Q: What does PBEsol ΔSCF on r2SCAN geometries give for the In-H pair (In_{Ge}–H_{i}) in diamond-cubic Ge (at the measured lattice, charge 0, atom: Ge with 3 Ge at 2.42 to 2.44 Å and 1 In at 2.52 Å, 2.5 Å from the defect) (remark: such values missed their lab check; one k-point can split like atoms by about 0.3 eV; less sure, as charge may have moved towards the hole)?
A: The Ge 2p BE shift vs. pristine crystal is -0.28 eV.